DFT results

Compound; Case; Method; Remark; C_Q (e²qQ/h) of ⁶⁷Zn [MHz]
amorphous Ga-Zn-O with Ga:Zn = 1:5; "Zn atom (bonded to 4 O; 3.43 Å from the defect) at an O vacancy holding one H (charge -1; as H on metal; the missing O was bonded to 1 Ga and 3 Zn; nearest metals Zn at 1.6 Å, Zn at 2.2 Å, Zn at 2.2 Å, Ga at 2.3 Å and Zn at 3.3 Å)"; HSE06 on r2SCAN geometries; "such values missed their lab check; a learned potential made the glass; it may ionize in a larger cell; metals trap two of the electrons, and in HSE06 such forms are almost never as stable as charge +1"; 10.3
amorphous In-Zn-O with In:Zn = 1:2; Zn atom (bonded to 4 O at 1.93 to 2.09 Å) (the higher in coupling of 2 such), defect-free, melt-quenched sample 4; HSE06 on r2SCAN geometries; "such values missed their lab check; a learned potential made the glass"; 24.7